Compound & Symmetry & Case & Functional & Result \\
\hline
Sr$_6$Pt$_2$Au & P$\bar{3}$1m & +2.4% (0001) biaxial strain, out-of-plane dimension fixed & r²SCAN & average distance from each atom to its closest neighbor 3.070 Å; d$_{min}$(Sr–first shell) 3.049 Å; maximum first-shell bond length around strontium 3.238 Å \\
TiAg$_5$ & Cmmm & using the MnAg$_5$ cell parameters & r²SCAN & average distance from each atom to its closest neighbor 2.884 Å; mean bond length between the Ti site and its 12 nearest neighbours 2.887 Å \\
Al$_6$Se$_3$S$_2$ & R$\bar{3}$m & using the In$_6$Se$_3$S$_2$ cell parameters & r²SCAN & average distance from each atom to its closest neighbor 2.694 Å; mean distance between the Al site and its first-shell neighbors 2.960 Å \\
ZnAu$_2$Ga & P6$_3$/mmc & using the MgAu$_2$Ga cell parameters & r²SCAN & average distance from each atom to its closest neighbor 2.710 Å; mean bond length between the Zn site and its 8 nearest neighbours 2.901 Å \\
MgAg2TeSe4 & Imma & +1% biaxial strain in the (010) plane, other dimensions held & r²SCAN & average distance from each atom to its closest neighbor 2.799 Å; d$_{min}$(Se–first shell) 2.767 Å; maximum first-shell bond length around selenium 2.925 Å \\
Mn$_3$STe$_2$ & P3m1 & using the Zn$_3$STe$_2$ cell parameters & PBEsol & average distance from each atom to its closest neighbor 2.482 Å; mean bond length between the Mn site and its 4 nearest neighbours 2.550 Å \\
AgInSe$_2$ & R$\bar{3}$m & uniaxially strained by +2% along [11$\bar{2}$0], zero transverse strain & r²SCAN & average distance from each atom to its closest neighbor 2.799 Å; d$_{min}$(In–first shell) 2.770 Å; maximum first-shell bond length around indium 2.819 Å \\
Au3Sn & I4/mmm & - & r²SCAN & average distance from each atom to its closest neighbor 2.970 Å; unit cell dimension a 4.338 Å; length of lattice vector c 8.116 Å; mean bond length between the Sn site and its 8 nearest neighbours 2.970 Å \\